Q: What does DD-PBE0 on HSE06 geometries give for the vacancy–niobium complex (V$_\text{O}$–Nb$_\text{Hf}$) in m-HfO$_{2}$ (charge 0, spin 1/2, on the O site with 4 Hf at a mean 2.20 Å, about C1 symmetry, nucleus: Hf with 6 O at 2.06 to 2.19 Å, 3.35 Å from the atom with the most spin)?
A: The net spin on the atom (in its Voronoi cell) is -0.008 electrons.